When a neutral vacant selenium site (Va$_\text{Se}$) in MoSeTe in No. 186 (24 atoms per supercell) is calculated with HSE06@PBE, the theoretical largest spacing between adjacent energy levels near the Fermi level is 0.483 eV and the theoretical energy separation between the highest filled and lowest empty states is 0.483 eV.
When NbTiCN in No. 160 is calculated with DFT (PBE), the a-axis length is 3.087 angstrom and the c is 15.26 angstrom.
We ran PW91 on CuCo in No. 187 and found that its net magnetic moment μ is 0.76 μB/atom.
When scheelite-type AgO$_4$I is calculated with DFT-LDA, the E$_f$ is -0.25 eV per atom.
When Ga substituting for Nb in TaNbSe2Te2 in P-6m2 (1 in 4) is calculated with PBE+D3(BJ), the energy of substitution is 3.06 eV.
We ran DFT (PBEsol) on a (001)-oriented film of CoO (cobalt(II) oxide) (thickness ≈ 12 Å, Mg substituted for the outermost Co) and found that its theoretical E$_{gap}$ is 0.00 eV.
We ran optB86b-vdW on the (100) surface of LaPd2As2 in I4/mmm (8.7 Å film) (remark: doubtful: it includes the strain energy of another functional's geometry) and found that its γ$_{surf}$ is 1.29 J m⁻².
We ran r2SCAN meta-GGA on Cu$_2$YGe$_2$ in No. 139 and found that its average DOS within approximately ±0.2 eV of the Fermi level is 0.210 states/eV per atom.
We ran GFN1-xTB (tight binding) on a substitutional phosphorus impurity at the carbon site (P$_\text{C}$) (site 4 of 6) in NbSi$_5$C$_6$ in No. 156 (1 out of 24) and found that its average DOS within approximately ±0.4 eV of the Fermi level is 0.299 states/eV per atom.
When a (010) film of Fe2Co (about 8 Å thick ({110} on the underlying cubic axes), with Cu for the outermost Fe) is calculated with DFT (PBEsol), the net magnetic moment μ is 1.41 μB/atom.
We ran DFT (PBEsol) on an isolated sheet of Ga$_5$InSe$_4$S$_2$ and found that its average nearest-neighbour interatomic distance is 2.425 angstrom, its thickness between the outermost atoms is 5.108 angstrom, its a-axis length is 3.733 angstrom, its lattice constant b is 19.41 angstrom, its avg. distance from In to its 4 NNs is 2.576 angstrom and its avg. distance from Ga to its 4 NNs is 2.446 angstrom.
When ordered EuSe$_{0.5}$S$_{0.5}$ in No. 123 is calculated with DFT (PBE) (remark: doubtful: it includes the strain energy of another functional's geometry), the EuS–EuSe mixing energy (Fm$\bar{3}$m endmembers as reference) is 16.15 meV atom⁻¹.